Calculations on P4/mmm MnIr(101) on P-6m2 WC(10-10) with r2SCAN+rVV10 yield a work of separation of 4.97 J/m², a shortest distance across of 1.99 Å and a contact potential of -0.530 eV.